DFT results

- SnPb4Se2Te3(010) slab (Imm2, #44), film thickness 12.6 Å: HSE12s theoretical bandgap energy 1.33 eV
- AgMnO2 (C2/m), (100) surface, 10.7 Å film: HSE06 (remark: not the ground state) electron affinity (EA) 3.71 eV
- PdTi6Sb (Pm-3, #200): PBEsol volume per atom 16.3 Å³/atom
- β-SeO2 (Pmc21), Fe substituting for Se (site 1 of 2), 12.5% Fe: HSE06 (remark: doubtful) theoretical maximum bandgap in the neighbourhood of the Fermi energy 1.538 eV
- Al3CuCoRhHf3 (P-6, #174), neutral antisite Cu on the Hf sublattice (Cu_Hf), 27 atoms per supercell, pure elements as reference: MS0 (remark: doubtful: it includes the strain energy of another functional's geometry) formation enthalpy 2.15 eV
- WCr3Mn2B8 (C2, #5): PBEsol+DMFT largest lasting magnetic moment of any d shell in the paramagnetic regime 1.188 Bohr magnetons, maximum short-time (τ = 0) d-shell moment 2.203 Bohr magnetons, quasiparticle mass renormalization 2.326
- KRbS (Pnma, #62): evGW0@r2SCAN theoretical maximum bandgap in the neighbourhood of the Fermi energy 4.127 eV, theoretical energy gap between occupied and unoccupied states 4.127 eV
- ZrWMoS6 (Cm): r2SCAN+D3(BJ) ΔHf -1.17 eV atom⁻¹
- InCuLu(10-10) slab (P-62m, #189), film thickness 12.6 Å: r2SCAN (remark: doubtful) density of states within about 0.2 eV of the Fermi energy 0.556 states/eV per atom
- Sc4Y2O9 (Cm, #8), neutral native O interstitial (O_i), 30 atoms per supercell, pure elements as reference: TM (remark: doubtful: it includes the strain energy of another functional's geometry) formation enthalpy 0.97 eV
- elpasolite CrNaRb2F6(110) slab, film thickness 11.9 Å: HSE06 ionisation energy 6.85 eV
- MgZr2In (I4/mmm): HSE06 density of states within about 0.4 eV of the Fermi energy 0.732 states/eV per atom
- BaCuSn2 (Cmcm), (001) surface, 4.6 Å film: r2SCAN density of states within about 0.2 eV of the Fermi energy 0.612 states/eV per atom
- BaMgPF (P4/nmm), (101) surface, 7.8 Å film: r2SCAN electron affinity (EA) 2.70 eV
- SnPb2SSe2(100) slab (Imm2, #44), film thickness 6.3 Å: r2SCAN electron affinity (EA) 4.18 eV
- ordered Hf0.5Zr2.5Ru2(110) slab (P4/mmm, #123), film thickness 4.6 Å: MACE-MPA-0 (machine-learned potential) γ_surf 1.67 J/m2
- ordered Ta0.5Nb0.5N (P3m1, #156), Sn at the Nb position (Sn_Nb) (site 1 of 4), doped with 25% tin: r2SCAN density of states within about 0.4 eV of the Fermi energy 0.330 states/eV per atom
- ordered PbSnS0.5Se1.5(110) slab (P4mm, #99), film thickness 14.9 Å: HSE06 theoretical direct band gap 0.636 eV
- ordered Cd0.2Zn0.8Se0.4Te0.6 (R3m, #160): LDA (remark: doubtful: it includes the strain energy of another functional's geometry) ΔHf -0.45 eV atom⁻¹
- Si3Ge2Sn (Cm, #8): vdW-DF2 (remark: doubtful: it includes the strain energy of another functional's geometry) ΔHf 0.14 eV atom⁻¹
- SnCd6O8 (Fm-3m, #225): r2SCAN reciprocal of the direction-averaged inverse hole effective mass 0.826 m_e
- ordered Zr0.5Ti0.5As (P-3m1, #164): LDA theoretical bandgap energy 0.00 eV
- Cu4Hf3Si2 (P-62m, #189): r2SCAN cell parameter a 6.256 angstrom, length of lattice vector c 3.960 angstrom, mass per unit volume 10.47 g/cc, average nearest-neighbor distance 2.476 angstrom, average distance from Si to its 3 nearest neighbors 2.403 angstrom
- MoBr2Cl2 (C2/m): HSE06 theoretical bandgap energy 0.00 eV
- ZnGeO3 (Pnma), (100) surface, 5.1 Å film: vdW-DF-C09 electron affinity (EA) 4.65 eV
- Al3PdY3Si2(10-10) slab (P-62m, #189), film thickness 17.8 Å: r2SCAN theoretical bandgap energy 0.00 eV
- NiIr2Sc3(101) slab (P4/mmm, #123), film thickness 6.0 Å: r2SCAN γ_surf 2.05 J/m2
- Ir2Mo(001) slab (I41/amd, #141), film thickness 11.5 Å: PBEsol workfunction 5.10 eV
- BiSn2Ba5 (I4/mcm, #140): HSEsol density of states within about 0.4 eV of the Fermi energy 0.376 states/eV per atom
- ordered AlP0.875As0.125 (Amm2, #38), neutral Al-site vacancy (V_Al) (site 5 of 6), 32-atom supercell: HSE06 theoretical energy gap between occupied and unoccupied states 0.000 eV
- In3Y3Se5S (Cm, #8): PET-OMat-S (machine-learned potential) volume per atom 28.7 Å³/atom
- In6N2P3As (Cm), neutral In vacancy (site 2 of 4), 36-atom cell: r2SCAN (remark: doubtful: the moment doesn't fit the electron count, so bands are partly filled on this k-mesh) net spin magnetic moment per cell 0.675 Bohr magnetons, maximum atom-resolved spin moment 0.045 Bohr magnetons